Formula  Symmetry  Functional  Remark  Mixing energy relative to WAlS₄ and WAlSe₄ in the Cmmm structure [meV atom⁻¹]
WAlSeS₃  Amm2  r²SCAN  doubtful: the cell and its end members may not have kept one structure  8.163